HSE06 hybrid DFT predicts that NaU3O5S3 [P-62m] has a calculated band gap of 1.85 eV.

HSE06 hybrid DFT gives CaHfSb2 [R3m] a calculated band gap of 0.00 eV.

HSE06 hybrid DFT gives SrCaCrNbO6 [Pc] a calculated band gap of 3.95 eV.

HSE06 hybrid DFT gives KNaNpO3 [P21/m] a calculated band gap of 2.94 eV.

HSE06 hybrid DFT gives Li7N2At [R3m] a calculated band gap of 2.41 eV.

HSE06 hybrid DFT predicts that Sr2FeScO5 [Cmc21] has a calculated band gap of 4.21 eV.

HSE06 hybrid DFT gives LiMoO2 [C2/m] a calculated band gap of 2.91 eV.

r2SCAN+rVV10 predicts that BaAg2TiSe3S [P1] has a calculated band gap of 0.73 eV.

r2SCAN meta-GGA predicts that Sr2In6Sn [P-3m1] has a calculated band gap of 0.00 eV.

r2SCAN meta-GGA gives Gd2O2(SeO4) [I-42m] a calculated band gap of 4.35 eV.

HSE06 hybrid DFT predicts that CoV2O6 [Amm2] has a calculated band gap of 2.60 eV.

r2SCAN meta-GGA gives Y8ZnAl2 [C2/m] a calculated band gap of 0.00 eV.